Calculations on the complex of substitutional Al_Ir with off-centre O_Ir in Ir (Fm-3m, No. 225) (108-site supercell, 1.79 Å apart, on lattice sites 2.72 Å apart, sharing no host neighbours, O beside 2 Ir) with RPBE on rescaled r²SCAN geometries (remark: the same calculation in r2SCAN missed its lab check on indium's pairs in Cu and Ag; may include binding to the vacancy beside O) yield a pair binding energy (positive when binding is favorable) of 0.867 eV.
With ωB97M-V without VV10//ωB97X-D3(BJ), we obtain for gaseous Al(NEt2)2 (name: bis(diethylamido)aluminium) (remark: not checked against measurements) an isotropic static electronic polarizability of 23.1 Å^3.
With HSE06 (relaxed in HSE06), we obtain for a-In2O3 with interstitial Cl (at a site where it rests at charge -1 as a chloride ion, with Cl bonded to In at 2.46 Å, In at 2.83 Å, Fermi level at the conduction band minimum, against ½Cl2) (remark: a learned potential made the glass; not checked against measurements; one site in one model; includes a lasting rearrangement of the glass) an energy of formation for charge state -1 of -1.11 eV.
Calculations on an O atom (bonded to 2 In, 1 Ga and 1 Zn; 3.83 Å from the defect) at interstitial H (charge +1; as a hydroxyl; nearest metals In at 2.6 Å, Zn at 2.6 Å, In at 2.6 Å, Ga at 2.7 Å and Zn at 2.9 Å) in amorphous InGaZnO4 (cooled at 3 K/ps) with HSE06 on r²SCAN geometries (remark: such values missed their lab check; a learned potential made the glass; includes a lasting rearrangement of the glass) yield a C_Q (e²qQ/h) of ¹⁷O of -2.52 MHz.
Calculations on MoO2Cl2 adsorbed on a full inhibitor layer of butylphosphonic acid (bound by BuPO3H2 + H* → PC4H10O3* + H2; 5.1 per nm²), less one molecule per cell, on Si(100) (2×1) reconstructed surface with every dimer atom capped by one H (1.18 nm² cell) with transition-state theory on optB88-vdW//r²SCAN+rVV10 (remark: not checked against measurements; with estimated vibrations) yield an Arrhenius activation energy for molecular desorption (400 °C) of 0.87 eV, a log10 k_des (k_des in s⁻¹) for desorption of the intact molecule at 250 °C of 9.0, a log10 k_des (k_des in s⁻¹) for desorption of the intact molecule at 400 °C of 10.9 and a log10 k_des (k_des in s⁻¹) for desorption of the intact molecule at 550 °C of 12.1.
Calculations on Ge:ZrO2, tetragonal P42/nmc, 12.5% cation-site substitution, dopants ordered into adjacent cation planes in turn perpendicular to the polar-phase c axis (stress-free, Zr28Ge4O64 cell) with GGA-PBEsol (remark: the same calculation in r2SCAN+rVV10 missed its lab check) yield an energy relative to the antipolar Pbca phase of -106.5 meV per formula unit.
With GGA-PBEsol, we obtain for anatase TiO2 co-doped with 1 Al and 1 V on Ti sites per 8 formula units (lowest arrangement found, stress-free, space group P2, the ideal anatase cell's axes a ≤ b) (remark: not checked against measurements; functionals disagree on whether it's polar; the cell is polar, so this may be a frozen ferroelectric's response; includes local shifts around the defects) a polarization P from ionic displacements and formal charges of 2.0 μC cm⁻².
Calculations on the C self-interstitial in 4H-SiC (in its lowest form at each charge) with DD-r²SCAN (remark: the spin is unsure; not checked against measurements) yield a donor level (1+/0) above E_v of 1.55 eV, a pressure coefficient of ε(+1/0) − E_V of 9 meV/GPa and a pressure coefficient of the depth of the (+1/0) charge transition level below the conduction band edge of -6 meV/GPa.
Calculations on tricarbonyl(trimethylenemethane)ruthenium adsorbed on a full inhibitor layer of 1,2,4-triazole (bound by triazole + OH* → C2H2N3* + H2O; 3.4 per nm²) on amorphous SiO2 with 4.1×10¹⁴ OH/cm² (1.45 nm² cell) with transition-state theory on optB88-vdW//r²SCAN+rVV10 (remark: not checked against measurements; one patch of a glass that a learned potential made; the slab has a lower form; with estimated vibrations) yield an Arrhenius activation energy for molecular desorption (250 °C) of 0.65 eV, a log10 k_des (k_des in s⁻¹) for desorption of the intact molecule at 150 °C of 9.7, a log10 k_des (k_des in s⁻¹) for desorption of the intact molecule at 250 °C of 11.3 and a log10 k_des (k_des in s⁻¹) for desorption of the intact molecule at 350 °C of 12.3.
With optB88-vdW//r²SCAN+rVV10, we obtain for tricarbonyl(trimethylenemethane)ruthenium adsorbed on a full inhibitor layer of C6H6 (bound by C6H6 → C6H6*; 2.5 per nm²), less one molecule per cell, on clean (0001) facet of Ru (1.57 nm² cell) (remark: not checked against measurements) a molecular adsorption energy, E(surface + molecule) − E(surface) − E(molecule) of -3.44 eV.
Calculations on an F atom (bonded to W, and to Si of the surface) of intact adsorbed WF6 on amorphous Si3N4 with areal densities of 4.3 × 10¹⁴ NH2/cm² and 4.3 × 10¹⁴ NH/cm² (coverage 0.86 per nm²) with r²SCAN on r²SCAN+rVV10 geometries (remark: one small patch, and a learned potential made the glass; the surface is metastable, as it has a lower form; partly dissociated, with a bond stretched by over 18%) yield a Q_Bader of F (ground state) of -0.80 e, a Bader charge of F with the core hole (hole charge included) of -0.06 e and an increase in the adsorbate's Bader electron population with the core hole (an overestimate of the charge transfer) of 0.19.
Calculations on a-In-Zn-O (In:Zn = 2:1) containing an H_i defect (mean over sites, Fermi level at the conduction band minimum, against ½H2) with HSE06 (relaxed in HSE06) (remark: a learned potential made the glass; not checked against measurements) yield an energy of formation for charge state +1 of -1.20 eV.
Calculations on the aqueous cleavage of the In-O bond of In(OH)2(H2O)-OZn(OH)(H2O)2 (a cluster model of an oxide of In, Ga, Zn or Sn, such as IGZO or ITO) by HF (3 further explicit waters, etchant at 1 mol/L, a path on which the metal first binds the new group) with ωB97M-V/C-PCM//B3LYP-D4 (remark: this method missed its lab check; the change with temperature is unreliable; the metal has fewer neighbors than in many solids, so may react far more easily than its film; the metal may hold too few waters; ωB97M-V's barriers on metals are below measured ones; forms with a further bridge, which can be much lower, were left out) yield a log10 of the Eyring rate constant per bond (s⁻¹) at 80 °C and 1 M etchant of 5.8.
With ωB97M-V without VV10//ωB97X-D3(BJ), we obtain for gaseous GaH2(OSiMe3) (name: dihydrido(trimethylsiloxo)gallium) (remark: not checked against measurements) an isotropic static electronic polarizability of 14.0 Å^3.
Calculations on polar orthorhombic (Pca21) ZrO2 ((011) film at -1% biaxial strain, single domain, axis 1 the long one and 3 along the polarization as counted from fluorite) with r²SCAN+rVV10 (remark: not checked against measurements) yield a stiffness matrix element C11 of 411 GPa, a stiffness matrix element C22 of 404 GPa, a stiffness matrix element C33 of 381 GPa, a stiffness matrix element C23 of 133 GPa, a stiffness matrix element C13 of 125 GPa and a stiffness matrix element C12 of 166 GPa.
With GGA-PBEsol, we obtain for a Pd-site vacancy in Pd2Al3 (P-3m1, No. 164) (remark: the same calculation in r2SCAN missed its lab check on diffusion in compounds) an activation energy for migration within the ab plane of 2.00 eV and an E_a for diffusion in the a–b plane, formation energy included, stoichiometric material at 300 °C of 2.98 eV.